gamma-GaSe (R3m) (+2% biaxial strain in the (0001) plane) was studied in r²SCAN+D3(BJ), where its lattice constant a equals 3.829 Å, its density equals 4.920 g/cm³, its mean distance to the nearest neighbour equals 2.456 Å, its shortest distance from Ga to its first shell of neighbours equals 2.433 Å and its longest distance from Ga to its first shell of neighbours equals 2.479 Å. In experiments on unstrained GaSe (phase not stated), the density is 5.03 g/cm³ (298 K). In experiments on unstrained GaSe (γ, R3m), a = 3.755, c = 23.92 Å.
Within PBE, Bi3Sn6I2Cl (#12) (under 0.5 GPa pressure) is found to have a lattice constant a of 7.965 Å, a lattice constant b of 13.79 Å, a lattice constant c of 7.944 Å, a density of 6.591 g/cm³, a mean distance to the nearest neighbour of 3.189 Å and a mean distance from the Bi site to its 6 nearest neighbours of 3.152 Å.
ordered WSe1.5Te0.5 (#44) was studied in PBE+D3(BJ), where its lattice constant a equals 3.335 Å, its lattice constant b equals 26.22 Å, its lattice constant c equals 5.767 Å, its density equals 9.642 g/cm³, its mean distance to the nearest neighbour equals 2.567 Å and its shortest distance from Se to its first shell of neighbours equals 2.530 Å.
Ga2AlSb3 (P3m1) was studied in PBE, where its lattice constant a equals 4.384 Å, its lattice constant c equals 21.68 Å, its density equals 4.896 g/cm³, its mean distance to the nearest neighbour equals 2.689 Å, its shortest distance from Sb to its first shell of neighbours equals 2.688 Å and its longest distance from Sb to its first shell of neighbours equals 2.708 Å.
Within r2SCAN, ThCN (C2/m) (+2% biaxial strain in the (100) plane) is found to have a lattice constant a of 6.859 Å, a lattice constant b of 4.051 Å, a lattice constant c of 7.523 Å, a density of 8.200 g/cm³, a mean distance to the nearest neighbour of 1.996 Å and a shortest distance from C to its first shell of neighbours of 1.253 Å.
Within PBEsol, PbMg (#51) is found to have a lattice constant a of 5.334 Å, a lattice constant b of 3.544 Å, a lattice constant c of 5.334 Å, a density of 7.623 g/cm³, a mean distance to the nearest neighbour of 3.201 Å and a shortest distance from Mg to its first shell of neighbours of 3.201 Å.
GaBNAs (#187) (under 0.5 GPa pressure) was studied in r²SCAN+D3(BJ), where its lattice constant a equals 3.264 Å, its lattice constant c equals 7.398 Å, its density equals 4.123 g/cm³, its mean distance to the nearest neighbour equals 1.884 Å, its shortest distance from B to its first shell of neighbours equals 1.884 Å and its longest distance from B to its first shell of neighbours equals 1.884 Å.
ordered Ge1.5Si1.5N4 (#146) (-2.4% (0001) biaxial strain) was studied in PBEsol, where its lattice constant a equals 9.183 Å, its lattice constant c equals 5.853 Å, its density equals 4.827 g/cm³, its mean distance to the nearest neighbour equals 1.752 Å, its shortest distance from N to its first shell of neighbours equals 1.724 Å and its longest distance from N to its first shell of neighbours equals 1.852 Å.
FeCo (#221) (under uniaxial strain of +2% in the [111] direction) was studied in PBEsol, where its lattice constant a equals 2.808 Å, its density equals 8.613 g/cm³, its mean distance to the nearest neighbour equals 2.418 Å, its shortest distance from Co to its first shell of neighbours equals 2.418 Å, its longest distance from Co to its first shell of neighbours equals 2.471 Å and its mean transverse strain equals -0.442 %. As measured, unstrained FeCo (wairauite, Pm-3m) has a density of 8.23 g/cm³ (calculated from X-ray cell). As measured, unstrained FeCo (CsCl type (B2), Pm-3m) has a = 2.855 Å.
Within PBEsol, MoSTe (F-43m) is found to have a lattice constant a of 10.14 Å, a density of 6.511 g/cm³ and a mean distance to the nearest neighbour of 2.505 Å.
Within PBEsol, rock-salt CsCl (Fm-3m) (-0.5% uniaxial strain along [111]) is found to have a lattice constant a of 6.898 Å, a density of 3.408 g/cm³, a mean distance to the nearest neighbour of 3.449 Å, a shortest distance from Cs to its first shell of neighbours of 3.449 Å, a longest distance from Cs to its first shell of neighbours of 3.449 Å and a mean transverse strain of 0.192 %. Experiment gives unstrained CsCl (halite type, Fm-3m) a density of 3.23 g/cm³ (high-temperature phase). Experiment gives unstrained CsCl (rock-salt, Fm-3m) a = 7.1 Å (high-temperature phase, above 445 C).
TiNbSr2O6 (#123) was studied in PBEsol, where its lattice constant a equals 3.963 Å, its lattice constant c equals 7.916 Å, its density equals 5.502 g/cm³, its mean distance to the nearest neighbour equals 2.124 Å, its shortest distance from Ti to its first shell of neighbours equals 1.966 Å and its longest distance from Ti to its first shell of neighbours equals 1.982 Å.
AlCuTi2 (#65) was studied in r2SCAN, where its lattice constant a equals 5.399 Å, its lattice constant b equals 7.721 Å, its lattice constant c equals 2.894 Å, its density equals 5.129 g/cm³, its mean distance to the nearest neighbour equals 2.699 Å and its shortest distance from Ti to its first shell of neighbours equals 2.699 Å.
GeSc2Te4 (#119) was studied in PBE, where its lattice constant a equals 5.907 Å, its lattice constant c equals 11.71 Å, its density equals 5.469 g/cm³ and its mean distance to the nearest neighbour equals 2.910 Å.
Within PBEsol, LiMnRhO4 (Imma) (-2% uniaxial strain along [100]) is found to have a lattice constant a of 5.602 Å, a lattice constant b of 6.091 Å, a lattice constant c of 8.245 Å, a density of 5.401 g/cm³, a mean distance to the nearest neighbour of 1.922 Å and a shortest distance from Mn to its first shell of neighbours of 1.897 Å.
Within PBEsol, SnSi2 (I4/mmm) (-1.5% biaxial strain in the (110) plane) is found to have a lattice constant a of 3.315 Å, a lattice constant c of 10.02 Å, a density of 5.277 g/cm³, a mean distance to the nearest neighbour of 2.648 Å, a shortest distance from Si to its first shell of neighbours of 2.493 Å and a longest distance from Si to its first shell of neighbours of 2.534 Å.
GeSc2SeTe3 (#44) was studied in r2SCAN, where its lattice constant a equals 5.779 Å, its lattice constant b equals 5.821 Å, its lattice constant c equals 11.69 Å, its density equals 5.272 g/cm³, its mean distance to the nearest neighbour equals 2.801 Å and its shortest distance from Ge to its first shell of neighbours equals 2.838 Å.
SeS2 (#5) (-1% (010) biaxial strain) was studied in PBE+D3(BJ), where its lattice constant a equals 7.062 Å, its lattice constant b equals 4.341 Å, its lattice constant c equals 9.219 Å, its density equals 3.364 g/cm³, its mean distance to the nearest neighbour equals 2.141 Å and its shortest distance from Se to its first shell of neighbours equals 2.268 Å.
MoHfS5 (#107) (under 1 GPa pressure) was studied in PBE, where its lattice constant a equals 6.464 Å, its lattice constant c equals 11.49 Å, its density equals 3.007 g/cm³, its mean distance to the nearest neighbour equals 2.281 Å, its shortest distance from S to its first shell of neighbours equals 2.207 Å and its longest distance from S to its first shell of neighbours equals 2.424 Å.
Within PBE, ordered Sr0.5Ca0.5CuSb (#164) (under uniaxial strain of -1% in the [0001] direction) is found to have a lattice constant a of 4.519 Å, a lattice constant c of 8.472 Å, a density of 5.523 g/cm³, a mean distance to the nearest neighbour of 2.853 Å, a shortest distance from Ca to its first shell of neighbours of 3.255 Å and a longest distance from Ca to its first shell of neighbours of 3.301 Å.
Within PBE, NaHZnP2O7 (#2) is found to have a lattice constant a of 6.590 Å, a lattice constant b of 6.626 Å, a lattice constant c of 6.869 Å, a density of 3.201 g/cm³, a mean distance to the nearest neighbour of 1.567 Å and a shortest distance from Na to its first shell of neighbours of 2.386 Å.
AuSbO2 (#166) (under 10 GPa pressure) was studied in PBEsol, where its lattice constant a equals 3.418 Å, its lattice constant c equals 18.49 Å, its density equals 9.335 g/cm³, its mean distance to the nearest neighbour equals 2.053 Å, its shortest distance from O to its first shell of neighbours equals 1.984 Å and its longest distance from O to its first shell of neighbours equals 1.984 Å.
WRuO4 (Cmmm) (-0.75% biaxial strain in the (100) plane) was studied in PBEsol, where its lattice constant a equals 6.775 Å, its lattice constant b equals 6.779 Å, its lattice constant c equals 2.759 Å, its density equals 9.144 g/cm³, its mean distance to the nearest neighbour equals 1.945 Å and its shortest distance from O to its first shell of neighbours equals 1.924 Å.
Within PBE, LuTiSeO6 (P312) (at 4 GPa) is found to have a lattice constant a of 5.052 Å, a lattice constant c of 4.667 Å, a density of 6.405 g/cm³, a mean distance to the nearest neighbour of 1.953 Å, a shortest distance from Ti to its first shell of neighbours of 1.960 Å and a longest distance from Ti to its first shell of neighbours of 1.960 Å.